Simulation summary

crystal; case; functional; remark; result
amorphous SiO2 with 4.1 OH per nm²; reaction OH* + MeSO3H → O3SMe* + H2O (surface group's replacement), 1.45 nm² cell; transition-state theory on ωB97M-V//r2SCAN+rVV10 with a CCSD(T) cluster correction; "not checked against measurements; one patch of a glass that a learned potential made"; "log10(rate/s⁻¹) per free site from the gas at 1 Torr, 200 °C 0.2; log10(rate/s⁻¹) per free site from the gas at 1 Torr, 300 °C 0.0; log10(rate/s⁻¹) per free site from the gas at 1 Torr, 400 °C -0.2; log10 k_ads→TS (k in s⁻¹) at 100 °C -1.4; log10 k_ads→TS (k in s⁻¹) at 200 °C 1.2; log10 k_ads→TS (k in s⁻¹) at 300 °C 2.9"
Si(100)-2×1 with both atoms of every dimer capped by a single H; reaction Si-H* + InMe3 → Si-InMe2* + CH4 (ligand exchange on a hydrogen-ended surface), 1.18 nm² cell; transition-state theory on ωB97M-V//r2SCAN+rVV10 with a CCSD(T) cluster correction; not checked against measurements; "log10(rate/s⁻¹) per free site from the gas at 1 Torr, 100 °C -11.1; log10(rate/s⁻¹) per free site from the gas at 1 Torr, 200 °C -8.8; log10(rate/s⁻¹) per free site from the gas at 1 Torr, 300 °C -7.2; log10(rate/s⁻¹) per free site from the gas at 1 Torr, 400 °C -6.1; log10 k_ads→TS (k in s⁻¹) at 100 °C -5.2; log10 k_ads→TS (k in s⁻¹) at 200 °C -1.5"